Calculated properties

[ωB97M-V/SMD//B3LYP-D4 with no outer waters] the aqueous equilibrium [Fe(H2O)6]³⁺ + C2H3O2⁻ ⇌ [Fe(C2H3O2)(H2O)5]²⁺ + H2O, ligand, in any protonation state: acetate (remark: this method missed its lab check; the method's mean absolute error on like measurements is 8.1 log units): log10 of the binding constant at 25 °C = 15.6, standard Gibbs energy of reaction at 25 °C = -89.3 kJ/mol
[ωB97M-V/SMD//B3LYP-D4 with 12 explicit outer waters] anation of [Fe(H2O)6]³⁺ by CHN4⁻ in aqueous medium to yield [Fe(CH2N4)(OH)(H2O)4]²⁺ and H2O, ligand, in any protonation state: tetrazolate (remark: this method missed its lab check; the method's mean absolute error on like measurements is 1.8 log units): log10 of the binding constant at 25 °C = 3.2, standard Gibbs energy of reaction at 25 °C = -18.0 kJ/mol
[r²SCAN-D4/SMD//B3LYP-D4 with 12 explicit outer waters] the aqueous equilibrium [Ga(H2O)6]³⁺ + CHN4⁻ ⇌ [Ga(CHN4)(H2O)5]²⁺ + H2O, ligand, in any protonation state: tetrazolate (remark: the same calculation in ωB97M-V/SMD missed its lab check; the method's mean absolute error on like measurements is 1.9 log units): log10 of the binding constant at 25 °C = 3.4
[r²SCAN-D4/SMD//B3LYP-D4 with 12 explicit outer waters] [Co(H2O)6]²⁺ + NCS⁻ = [Co(NCS)(H2O)5]⁺ + H2O (aqueous), ligand, in any protonation state: thiocyanate (remark: the same calculation in ωB97M-V/SMD missed its lab check; the method's mean absolute error on like measurements is 1.9 log units): log10 of the binding constant at 25 °C = 5.0
[ωB97M-V/C-PCM//B3LYP-D4 with no outer waters] the aqueous equilibrium [Sc(H2O)7]³⁺ + C5H7O2⁻ ⇌ [Sc(C5H7O2)(H2O)5]²⁺ + 2 H2O, ligand, in any protonation state: acetylacetonate (remark: the same calculation in ωB97M-V/SMD missed its lab check): log10 of the binding constant at 25 °C = 31.4
[r²SCAN-D4/SMD//B3LYP-D4 with no outer waters] [Fe(H2O)6]²⁺ + NO3⁻ = [Fe(NO3)(H2O)5]⁺ + H2O (aqueous), ligand, in any protonation state: nitrate (remark: the same calculation in ωB97M-V/SMD missed its lab check; the method's mean absolute error on like measurements is 8.8 log units): log10 of the binding constant at 25 °C = 2.3
[PBE0-D3(BJ)/SMD//B3LYP-D4 with 12 explicit outer waters] displacement of H2O from [Al(H2O)6]³⁺ by C2H6O2 to form [Al(C2H6O2)(H2O)5]³⁺ in aqueous solution, ligand, in any protonation state: ethylene glycol (remark: the same calculation in ωB97M-V/SMD missed its lab check; the method's mean absolute error on like measurements is 2.2 log units): log10 of the binding constant at 25 °C = -1.3
[PBE0-D3(BJ)/SMD//B3LYP-D4 with 12 explicit outer waters] F⁻ coordination to aqueous [SiF4(H2O)2] forming [SiF5(H2O)]⁻ with loss of H2O (remark: the same calculation in ωB97M-V/SMD missed its lab check; the method's mean absolute error on like measurements is 2.2 log units): log10 of the binding constant at 25 °C = 4.3
[PBE0-D3(BJ)/SMD//B3LYP-D4 with 12 explicit outer waters] displacement of H2O from [Bi(H2O)8]³⁺ by NH3 to form [Bi(NH3)(H2O)7]³⁺ in aqueous solution (remark: the same calculation in ωB97M-V/SMD missed its lab check; the method's mean absolute error on like measurements is 2.2 log units): log10 of the binding constant at 25 °C = 6.1
[PBE0-D3(BJ)/SMD//B3LYP-D4 with 12 explicit outer waters] [Zn(H2O)6]²⁺ + C4H4NO2⁻ = [Zn(C4H4NO2)(H2O)5]⁺ + H2O (aqueous), ligand, in any protonation state: succinimidate (remark: the same calculation in ωB97M-V/SMD missed its lab check; the method's mean absolute error on like measurements is 2.2 log units; a structure keeps a stray imaginary mode): log10 of the binding constant at 25 °C = 5.6
[ωB97M-V/C-PCM//B3LYP-D4 with no outer waters] reaction [Al(H2O)6]³⁺ + C6H4NO2⁻ ⇌ [Al(C6H4NO2)(H2O)4]²⁺ + 2 H2O in aqueous solution, ligand, in any protonation state: picolinate (remark: the same calculation in ωB97M-V/SMD missed its lab check): log10 of the binding constant at 25 °C = 25.1
[r²SCAN-D4/SMD//B3LYP-D4 with 12 explicit outer waters] ligand substitution in water ([Cu(H2O)4]⁺ + CH4N2S ⇄ [Cu(CH4N2S)(H2O)3]⁺ + H2O), ligand, in any protonation state: thiourea (remark: the same calculation in ωB97M-V/SMD missed its lab check; the method's mean absolute error on like measurements is 1.9 log units; a structure keeps a stray imaginary mode): log10 of the binding constant at 25 °C = 10.1
[PBE0-D3(BJ)/SMD//B3LYP-D4 with no outer waters] the aqueous equilibrium [Pt(H2O)4]²⁺ + C6H5N3 ⇌ [Pt(C6H5N3)(H2O)3]²⁺ + H2O, ligand, in any protonation state: benzotriazole (remark: the same calculation in ωB97M-V/SMD missed its lab check; the method's mean absolute error on like measurements is 8.8 log units): log10 of the binding constant at 25 °C = 12.7
[PBE0-D3(BJ)/SMD//B3LYP-D4 with no outer waters] the aqueous equilibrium [Ni(H2O)6]²⁺ + NH2OH ⇌ [Ni(NH2OH)(H2O)5]²⁺ + H2O, ligand, in any protonation state: hydroxylamine (remark: the same calculation in ωB97M-V/SMD missed its lab check; the method's mean absolute error on like measurements is 8.8 log units): log10 of the binding constant at 25 °C = 3.8
[PBE0-D3(BJ)/SMD//B3LYP-D4 with 12 explicit outer waters] aqueous-phase equilibrium with reactants [Cu(H2O)4]⁺ + C5H5N and products [Cu(C5H5N)(H2O)2]⁺ + 2 H2O, ligand, in any protonation state: pyridine (remark: the same calculation in ωB97M-V/SMD missed its lab check; the method's mean absolute error on like measurements is 2.2 log units): log10 of the binding constant at 25 °C = 5.8
[r²SCAN-D4/SMD//B3LYP-D4 with no outer waters] complex-formation step [Cu(HO2)(H2O)4]⁺ + HO2⁻ → [Cu(HO2)2(H2O)3] + H2O in aqueous medium, ligand, in any protonation state: peroxide (remark: the same calculation in ωB97M-V/SMD missed its lab check; the method's mean absolute error on like measurements is 8.8 log units): log10 of the binding constant at 25 °C = 13.7
[r²SCAN-D4/SMD//B3LYP-D4 with no outer waters] anation of [Al(H2O)6]³⁺ by C6H5O⁻ in aqueous medium to yield [Al(C6H5O)(H2O)5]²⁺ and H2O, ligand, in any protonation state: phenolate (remark: the same calculation in ωB97M-V/SMD missed its lab check; the method's mean absolute error on like measurements is 8.8 log units): log10 of the binding constant at 25 °C = 15.5
[PBE0-D3(BJ)/SMD//B3LYP-D4 with 12 explicit outer waters] the aqueous equilibrium [TiF3(H2O)3]⁺ + F⁻ ⇌ [TiF4(H2O)2] + H2O (remark: the same calculation in ωB97M-V/SMD missed its lab check; the method's mean absolute error on like measurements is 2.2 log units): log10 of the binding constant at 25 °C = 6.4
[r²SCAN-D4/SMD//B3LYP-D4 with 12 explicit outer waters] anation of [Co(H2O)6]³⁺ by H3SiO4⁻ in aqueous medium to yield [Co(H3SiO4)(H2O)5]²⁺ and H2O, ligand, in any protonation state: silicate (remark: the same calculation in ωB97M-V/SMD missed its lab check; the method's mean absolute error on like measurements is 1.9 log units): log10 of the binding constant at 25 °C = 5.5
[PBE0-D3(BJ)/SMD//B3LYP-D4 with no outer waters] ligand substitution in water ([Au(H2O)2]⁺ + C2H8N2 ⇄ [Au(C2H9N2)(OH)]⁺ + H2O), ligand, in any protonation state: ethylenediamine (remark: the same calculation in ωB97M-V/SMD missed its lab check; the method's mean absolute error on like measurements is 8.8 log units): log10 of the binding constant at 25 °C = 19.5
[PBE0-D3(BJ)/SMD//B3LYP-D4 with no outer waters] the aqueous equilibrium [PbF2(H2O)] + F⁻ ⇌ [PbF3]⁻ + H2O (remark: the same calculation in ωB97M-V/SMD missed its lab check; the method's mean absolute error on like measurements is 8.8 log units): log10 of the binding constant at 25 °C = 11.8
[PBE0-D3(BJ)/SMD//B3LYP-D4 with no outer waters] reaction [TiCl5(H2O)]⁻ + Cl⁻ ⇌ [TiCl6]²⁻ + H2O in aqueous solution (remark: the same calculation in ωB97M-V/SMD missed its lab check; the method's mean absolute error on like measurements is 8.8 log units): log10 of the binding constant at 25 °C = 2.5
[LC-ωPBE-D3(BJ)/SMD//B3LYP-D4 with no outer waters] aqueous complexation of [Sc(H2O)7]³⁺ with the dianion C3H2O4²⁻ yielding [Sc(C3H2O4)(H2O)4]⁺ plus 3 H2O, ligand, in any protonation state: malonate (remark: the same calculation in ωB97M-V/SMD missed its lab check; the method's mean absolute error on like measurements is 8.8 log units): log10 of the binding constant at 25 °C = 24.0
[ωB97M-V/SMD//B3LYP-D4 with 12 explicit outer waters] displacement of H2O from [In(H2O)6]³⁺ by C2H6O2 to form [In(C2H6O2)(H2O)5]³⁺ in aqueous solution, ligand, in any protonation state: ethylene glycol (remark: this method missed its lab check; the method's mean absolute error on like measurements is 1.8 log units; a species may have a lower form): log10 of the binding constant at 25 °C = -0.8, standard Gibbs energy of reaction at 25 °C = 4.5 kJ/mol
[r²SCAN-D4/SMD//B3LYP-D4 with no outer waters] the aqueous equilibrium [GaCl5]²⁻ + Cl⁻ ⇌ [GaCl6]³⁻ (remark: the same calculation in ωB97M-V/SMD missed its lab check; the method's mean absolute error on like measurements is 8.8 log units): log10 of the binding constant at 25 °C = -9.5
[ωB97M-V/SMD//B3LYP-D4 with 12 explicit outer waters plus a DLPNO-CCSD(T) correction found without them] [CoF(H2O)5]²⁺ + F⁻ = [CoF2(H2O)4]⁺ + H2O in aqueous solution (remark: the same calculation in ωB97M-V/SMD missed its lab check; the method's mean absolute error on like measurements is 2.3 log units): log10 of the binding constant at 25 °C = 0.9
[PBE0-D3(BJ)/SMD//B3LYP-D4 with no outer waters] [Ru(CH3N5)(OH)(H2O)4]²⁺ + CH2N5⁻ = [Ru(CH3N5)2(OH)2(H2O)2]⁺ + H2O (aqueous), ligand, in any protonation state: 5-aminotetrazolate (remark: the same calculation in ωB97M-V/SMD missed its lab check; the method's mean absolute error on like measurements is 8.8 log units): log10 of the binding constant at 25 °C = 17.2
[ωB97M-V/SMD//B3LYP-D4 with 12 explicit outer waters] aqueous complexation of [Y(H2O)8]³⁺ with the dianion C6H4O2²⁻ yielding [Y(C6H4O2)(H2O)6]⁺ plus 2 H2O, ligand, in any protonation state: catecholate (remark: this method missed its lab check; the method's mean absolute error on like measurements is 1.8 log units): log10 of the binding constant at 25 °C = 17.3, standard Gibbs energy of reaction at 25 °C = -98.6 kJ/mol
[ωB97M-V/C-PCM//B3LYP-D4 with no outer waters] the aqueous equilibrium [Mg(H2O)6]²⁺ + C4H4O6²⁻ ⇌ [Mg(C4H4O6)(H2O)5] + H2O, ligand, in any protonation state: L-tartrate (remark: the same calculation in ωB97M-V/SMD missed its lab check): log10 of the binding constant at 25 °C = 13.5
[ωB97M-V/C-PCM//B3LYP-D4 with no outer waters] aqueous-phase ligand exchange [Ag(H2O)5]⁺ + C5H7O2⁻ → [Ag(C5H7O2)(H2O)] + 4 H2O, ligand, in any protonation state: acetylacetonate (remark: the same calculation in ωB97M-V/SMD missed its lab check; a structure keeps a stray imaginary mode): log10 of the binding constant at 25 °C = 8.2
[ωB97M-V/SMD//B3LYP-D4 with no outer waters] the aqueous equilibrium [AgCl2]⁻ + Cl⁻ ⇌ [AgCl3]²⁻ (remark: this method missed its lab check; the method's mean absolute error on like measurements is 8.1 log units): log10 of the binding constant at 25 °C = 0.3, standard Gibbs energy of reaction at 25 °C = -1.6 kJ/mol
[PBE0-D3(BJ)/SMD//B3LYP-D4 with 12 explicit outer waters] conversion of [Cu(H2O)6]²⁺ to dissolved [Cu(C4H5NO4)(H2O)3] in water with uptake of one C4H5NO4²⁻ and loss of 3 H2O, ligand, in any protonation state: iminodiacetate (remark: the same calculation in ωB97M-V/SMD missed its lab check; the method's mean absolute error on like measurements is 2.2 log units; a structure keeps a stray imaginary mode): log10 of the binding constant at 25 °C = 18.0